Computed values

[r²SCAN with a full core hole] amorphous multicomponent oxide with In, Ga and Zn cations in a mole ratio of 1:1:2, O atom (neighbours Ga at 1.84 Å (which has 4 O), Ga at 1.87 Å (5 O), Zn at 2.02 Å (4 O)), undefected host, quenched structure no. 4, broadening width 1 eV, energies corrected to reproduce the experimental peak in ZnO (remark: such values missed their lab check; a learned potential made the glass): O K-edge absorption threshold (taken at a cross-section of 0.25 Mb) = 532.54 eV, O K-edge XAS intensity-weighted average energy (IWAE, 528–548 eV) = 538.75 eV, O K-edge NEXAFS peak position (1st of 3) = 534.7 eV, O K-edge NEXAFS peak energy (2nd peak out of 3) = 538.9 eV, O K-edge absorption peak energy (3rd of 3 peaks) = 541.7 eV
[r²SCAN with half a core hole] am-InGaZnO4, O atom (neighbours Zn at 1.87 Å (which has 4 O), Zn at 1.87 Å (3 O), In at 2.05 Å (5 O); 2.54 Å from the defect) at an O vacancy (charge +2; the missing O was bonded to 1 In, 1 Ga and 1 Zn; nearest metals In at 2.1 Å, Zn at 2.2 Å, Ga at 2.4 Å, Zn at 2.9 Å and Zn at 3.0 Å), broadening of 1 eV, energy axis shifted so the ZnO peak matches experiment (remark: such values missed their lab check; a learned potential made the glass): O K-edge absorption threshold (taken at a cross-section of 0.25 Mb) = 531.40 eV, O K-edge XAS intensity-weighted average energy (IWAE, 528–548 eV) = 538.92 eV, O K-edge NEXAFS peak position (1st of 2) = 536.1 eV, O K-edge NEXAFS peak energy (2nd peak out of 2) = 539.4 eV
[r²SCAN with a full core hole] amorphous multicomponent oxide with In, Ga and Zn cations in a mole ratio of 1:3:6, O atom (neighbours Ga at 1.91 Å (which has 4 O), Zn at 1.93 Å (4 O), Zn at 2.01 Å (4 O), Zn at 2.11 Å (4 O)), undefected host, quenched structure no. 4, broadening width 1 eV, energies corrected to reproduce the experimental peak in ZnO (remark: such values missed their lab check; a learned potential made the glass): O K-edge absorption threshold (taken at a cross-section of 0.25 Mb) = 532.39 eV, O K-edge XAS intensity-weighted average energy (IWAE, 528–548 eV) = 538.82 eV, O K-edge NEXAFS peak position (1st of 2) = 534.5 eV, O K-edge NEXAFS peak energy (2nd peak out of 2) = 538.8 eV
[LAK with a full core hole on r²SCAN geometries] amorphous multicomponent oxide with In, Ga and Zn cations in a mole ratio of 5:1:6, O atom (neighbours Zn at 1.90 Å (which has 4 O), In at 2.10 Å (6 O), In at 2.16 Å (6 O)), undefected host, quenched structure no. 2, broadening width 1 eV, energies corrected to reproduce the experimental peak in ZnO (remark: such values missed their lab check; a learned potential made the glass): O K-edge absorption threshold (taken at a cross-section of 0.25 Mb) = 531.34 eV, O K-edge XAS intensity-weighted average energy (IWAE, 528–548 eV) = 538.21 eV, O K-edge NEXAFS peak position (1st of 2) = 533.6 eV, O K-edge NEXAFS peak energy (2nd peak out of 2) = 538.1 eV
[r²SCAN with half a core hole] amorphous multicomponent oxide with In, Ga and Zn cations in a mole ratio of 4:1:1, O atom (of a hydroxyl; neighbours Zn at 2.02 Å (which has 4 O), In at 2.25 Å (5 O), In at 2.40 Å (5 O); H at 0.992 Å; 0.99 Å from the defect) at interstitial H (charge +1; as a hydroxyl; nearest metals Zn at 2.5 Å, In at 2.6 Å, Ga at 2.6 Å, In at 2.7 Å and In at 3.0 Å), broadening of 1 eV, energy axis shifted so the ZnO peak matches experiment (remark: such values missed their lab check; a learned potential made the glass): O K-edge absorption threshold (taken at a cross-section of 0.25 Mb) = 533.38 eV, O K-edge XAS intensity-weighted average energy (IWAE, 528–548 eV) = 539.81 eV, O K-edge NEXAFS peak position (1st of 2) = 535.4 eV, O K-edge NEXAFS peak energy (2nd peak out of 2) = 539.6 eV
[r²SCAN with half a core hole] amorphous multicomponent oxide with In, Ga and Zn cations in a mole ratio of 2:1:2, O atom (neighbours Ga at 1.85 Å (which has 4 O), Zn at 1.91 Å (4 O), Zn at 2.05 Å (5 O), Zn at 2.08 Å (5 O)), undefected host, quenched structure no. 3, broadening width 1 eV, energies corrected to reproduce the experimental peak in ZnO (remark: such values missed their lab check; a learned potential made the glass): O K-edge absorption threshold (taken at a cross-section of 0.25 Mb) = 533.02 eV, O K-edge XAS intensity-weighted average energy (IWAE, 528–548 eV) = 539.02 eV, O K-edge NEXAFS peak position (1st of 2) = 535.5 eV, O K-edge NEXAFS peak energy (2nd peak out of 2) = 542.1 eV
[r²SCAN with a full core hole] am-Ga2O3, O atom (neighbours Ga at 1.87 Å (which has 4 O), Ga at 1.91 Å (4 O), Ga at 1.94 Å (4 O); 2.06 Å from the defect) at an O vacancy (charge +2; the missing O was bonded to 3 Ga; nearest metals Ga at 1.9 Å, Ga at 2.0 Å, Ga at 2.1 Å, Ga at 2.7 Å and Ga at 2.9 Å), broadening of 1 eV, energy axis shifted so the ZnO peak matches experiment (remark: such values missed their lab check; a learned potential made the glass): O K-edge absorption threshold (taken at a cross-section of 0.25 Mb) = 532.79 eV, O K-edge XAS intensity-weighted average energy (IWAE, 528–548 eV) = 538.66 eV, O K-edge NEXAFS peak position (1st of 2) = 534.1 eV, O K-edge NEXAFS peak energy (2nd peak out of 2) = 537.4 eV
[LAK with a full core hole on r²SCAN geometries] amorphous multicomponent oxide with In, Ga and Zn cations in a mole ratio of 1:3:2, O atom (neighbours Ga at 1.91 Å (which has 4 O), Ga at 1.95 Å (5 O), Zn at 2.20 Å (5 O), In at 2.33 Å (6 O)), undefected host, quenched structure no. 1, broadening width 1 eV, energies corrected to reproduce the experimental peak in ZnO (remark: such values missed their lab check; a learned potential made the glass): O K-edge absorption threshold (taken at a cross-section of 0.25 Mb) = 532.34 eV, O K-edge XAS intensity-weighted average energy (IWAE, 528–548 eV) = 538.24 eV, O K-edge NEXAFS peak position (1st of 4) = 534.5 eV, O K-edge NEXAFS peak energy (2nd peak out of 4) = 536.8 eV, O K-edge absorption peak energy (3rd of 4 peaks) = 540.0 eV, E_peak (O K-edge XAS, peak 4 of 4) = 546.0 eV
[r²SCAN with half a core hole] amorphous multicomponent oxide with In, Ga and Zn cations in a mole ratio of 3:1:1, O atom (neighbours Zn at 1.91 Å (which has 4 O), Zn at 2.03 Å (5 O), In at 2.16 Å (6 O), Zn at 2.28 Å (5 O)), undefected host, quenched structure no. 1, broadening width 1 eV, energies corrected to reproduce the experimental peak in ZnO (remark: such values missed their lab check; a learned potential made the glass): O K-edge absorption threshold (taken at a cross-section of 0.25 Mb) = 531.77 eV, O K-edge XAS intensity-weighted average energy (IWAE, 528–548 eV) = 538.56 eV, O K-edge NEXAFS peak position (1st of 5) = 534.3 eV, O K-edge NEXAFS peak energy (2nd peak out of 5) = 537.6 eV, O K-edge absorption peak energy (3rd of 5 peaks) = 540.2 eV, E_peak (O K-edge XAS, peak 4 of 5) = 542.3 eV
[r²SCAN with half a core hole] amorphous multicomponent oxide with In, Ga and Zn cations in a mole ratio of 10:1:1, O atom (neighbours Ga at 1.92 Å (which has 5 O), In at 2.05 Å (5 O), In at 2.13 Å (5 O)), undefected host, quenched structure no. 2, broadening width 1 eV, energies corrected to reproduce the experimental peak in ZnO (remark: such values missed their lab check; a learned potential made the glass): O K-edge absorption threshold (taken at a cross-section of 0.25 Mb) = 531.50 eV, O K-edge XAS intensity-weighted average energy (IWAE, 528–548 eV) = 538.79 eV, O K-edge NEXAFS peak position (1st of 4) = 534.0 eV, O K-edge NEXAFS peak energy (2nd peak out of 4) = 536.8 eV, O K-edge absorption peak energy (3rd of 4 peaks) = 540.2 eV, E_peak (O K-edge XAS, peak 4 of 4) = 545.6 eV
[r²SCAN with a full core hole] amorphous In-Ga mixed oxide with a molar In-to-Ga ratio of 1:1, O atom (neighbours In at 2.09 Å (which has 5 O), In at 2.09 Å (5 O), In at 2.15 Å (6 O); 2.42 Å from the defect) at an O vacancy (charge +2; the missing O was bonded to 3 In and 1 Ga; nearest metals Ga at 2.0 Å, In at 2.3 Å, In at 2.5 Å, In at 2.7 Å and In at 3.3 Å), broadening of 1 eV, energy axis shifted so the ZnO peak matches experiment (remark: such values missed their lab check; a learned potential made the glass): O K-edge absorption threshold (taken at a cross-section of 0.25 Mb) = 531.00 eV, O K-edge XAS intensity-weighted average energy (IWAE, 528–548 eV) = 538.05 eV, O K-edge NEXAFS peak position (1st of 3) = 532.1 eV, O K-edge NEXAFS peak energy (2nd peak out of 3) = 539.6 eV, O K-edge absorption peak energy (3rd of 3 peaks) = 543.1 eV
[r²SCAN with a full core hole] amorphous multicomponent oxide with In, Ga and Zn cations in a mole ratio of 1:1:4, O atom (neighbours Ga at 1.82 Å (which has 4 O), Zn at 1.98 Å (4 O), Zn at 2.04 Å (4 O), Zn at 2.13 Å (5 O)), undefected host, quenched structure no. 3, broadening width 1 eV, energies corrected to reproduce the experimental peak in ZnO (remark: such values missed their lab check; a learned potential made the glass): O K-edge absorption threshold (taken at a cross-section of 0.25 Mb) = 532.36 eV, O K-edge XAS intensity-weighted average energy (IWAE, 528–548 eV) = 538.78 eV, O K-edge NEXAFS peak position (1st of 3) = 535.8 eV, O K-edge NEXAFS peak energy (2nd peak out of 3) = 538.7 eV, O K-edge absorption peak energy (3rd of 3 peaks) = 542.5 eV